First-principles data

Ba2SrIrO6 (barium strontium iridium oxide) in C2/m, monoclinic by LDA (remark: doubtful: it includes the strain energy of another functional's geometry) → energy of formation -2.56 eV per atom
Ga4N3P (11-20) surface in R3m, rhombohedral, slab thickness = 5.0 Å by HSE06 → calculated smallest direct gap 1.980 eV
Hg4ZnSe2Te3 in Cm, neutral Hg vacancy (site 2 of 4), 30-atom cell, from the pure elements by PBEsol → defect formation energy 1.06 eV
ZrVSb (zirconium vanadium antimonide) in I4/mmm, tetragonal, (0 0 1) slab, slab thickness = 14.3 Å by PBEsol → density of states within about 0.2 eV of the Fermi level 0.761 states/eV per atom
ZrMoS4 (zirconium molybdenum sulfide) in P-3m1, trigonal, nitrogen on the sulfur site (N_S) (site 4 of 4), site fraction 1/32 by r²SCAN+rVV10 → density of states within about 0.4 eV of the Fermi level 0.213 states/eV per atom
LaRhGeO (1 0 0) surface in P4/nmm, tetragonal, slab thickness = 8.2 Å by HSE06 → calculated band gap 0.16 eV
Mn3Fe2Ge3 (manganese iron germanide) in P63/mcm, hexagonal, silicon on the germanium site (Si_Ge), site fraction 1/12 by r²SCAN → density of states within about 0.4 eV of the Fermi level 0.474 states/eV per atom, spin polarisation near the Fermi level -33.47 %, net spin moment of the cell 53.99 μB, largest spin moment on one atom 3.382 μB
Y3Pd2 in P4/mbm, (100) surface, 11.5 Å film by r²SCAN → density of states within about 0.2 eV of the Fermi level 0.936 states/eV per atom
MgCdZn3Te5 (magnesium cadmium zinc telluride) in Imm2, orthorhombic, (0 1 0) slab, slab thickness = 8.8 Å by TM → ionization potential 5.40 eV
Ca-Au-Zn compound Ca4AuZn in P4/mmm, tetragonal, neutral interstitial argon (Ar_i), periodic cell with 24 atoms by TM → density of states within about 0.4 eV of the Fermi level 0.748 states/eV per atom
Zr-Mo-Rh compound Zr3MoRh2 in P4/mmm, tetragonal, titanium on the zirconium site (Ti_Zr) (14-fold site), site fraction 1/12 by r²SCAN → density of states within about 0.4 eV of the Fermi level 0.643 states/eV per atom
Ga6PAs5 (0 1 0) surface in Cm, monoclinic, slab thickness = 11.9 Å by r²SCAN → ionization potential 5.20 eV
Ru2B3 (ruthenium boride) in P63/mmc, hexagonal, palladium on the ruthenium site (Pd_Ru), with 6.25% palladium by r²SCAN+rVV10 → density of states within about 0.4 eV of the Fermi level 0.215 states/eV per atom
LaPt2ZnSi (lanthanum platinum zinc silicide) in P4/nmm, tetragonal, (1 0 0) slab, slab thickness = 8.4 Å by r²SCAN → work function 3.64 eV
Cr3Se8 (chromium selenide) in R-3, rhombohedral, neutral vacant chromium site (Va_Cr), periodic cell with 33 atoms by PBEsol → density of states within about 0.4 eV of the Fermi level 0.320 states/eV per atom, spin polarisation near the Fermi level 5.42 %, net spin moment of the cell 23.15 μB, largest spin moment on one atom 2.862 μB
RbBeCl3 (rubidium beryllium chloride) in C2/m, monoclinic, fluorine on the chlorine site (F_Cl) (4-fold site), site fraction 1/18 by HSE12 → calculated widest gap near the Fermi level 7.272 eV, calculated gap between filled and empty levels 7.272 eV
MgSnP (magnesium tin phosphide) in P4/nmm, tetragonal by SevenNet-0 (machine-learned potential) → lowest optical phonon at the zone centre (negative if imaginary) 44.43 cm⁻¹
cobalt monosilicide (CoSi) in R-3m, rhombohedral by mBEEF → net moment 0.46 μB per atom
Zr-Cu-Al compound ZrCuAl2 in C2/m, monoclinic, tantalum on the zirconium site (Ta_Zr) (16-fold site), site fraction 1/9 by PBEsol → density of states within about 0.4 eV of the Fermi level 0.303 states/eV per atom
Mg5Zn in R32, (10-10) surface, 9.2 Å film by MS1 → work function 3.63 eV
TlInTiF6 (thallium indium titanium fluoride) in Cm, monoclinic by r²SCAN → lattice constant a 9.671 Å, lattice constant b 6.191 Å, lattice constant c 4.933 Å
honeycomb layered Na3SbCo2O6 (0 1 0) surface, slab thickness = 4.5 Å by PBEsol → surface energy 0.74 J/m²
Mn5FeGe3 (manganese iron germanide) in P63/mcm, hexagonal, neutral vacant germanium site (Va_Ge), periodic cell with 36 atoms by LDA → density of states within about 0.4 eV of the Fermi level 0.880 states/eV per atom, spin polarisation near the Fermi level -23.45 %, net spin moment of the cell 68.83 μB, largest spin moment on one atom 3.413 μB
Y2Ru3PtSi4 in P-4m2 by r²SCAN → density of states within about 0.4 eV of the Fermi level 0.403 states/eV per atom
ZrCuGe (zirconium copper germanide) in P4/nmm, tetragonal, platinum on the copper site (Pt_Cu), site fraction 1/8 by HSE06 → substitution energy -1.11 eV
MgZr3Pt2PdIn2 in Amm2, orthorhombic by SevenNet-0 (machine-learned potential) → lowest optical phonon at the zone centre (negative if imaginary) 52.04 cm⁻¹
KIrS2 (potassium iridium sulfide) in R-3m, rhombohedral, (11-20) slab, slab thickness = 9.3 Å by HSEsol → electron affinity 2.89 eV
GeSi6C in Pmm2, orthorhombic, neutral vacant silicon site (Va_Si) (site 4 of 6), periodic cell with 32 atoms by SCAN → density of states within about 0.4 eV of the Fermi level 0.107 states/eV per atom
La3BiSe2 in P-3m1 by rVV10 → density of states within about 0.4 eV of the Fermi level 0.557 states/eV per atom
Cs-Sr-Mg-Bi compound Cs2SrMgBi2 in P-4m2, tetragonal, neutral vacant cesium site (Va_Cs), supercell size: 24 atoms, reference: pure elements by r²SCAN → defect formation energy 2.23 eV
Ta-V-Ru compound Ta2VRu5 in Pbam, orthorhombic, titanium on the vanadium site (Ti_V), site fraction 1/4 by revTPSS (remark: doubtful: it includes the strain energy of another functional's geometry) → substitution energy -0.59 eV
GaAlCl4 in P21/c, (001) surface, 14.1 Å film by HSE12 (remark: doubtful: it includes the strain energy of another functional's geometry) → surface energy 0.02 J/m²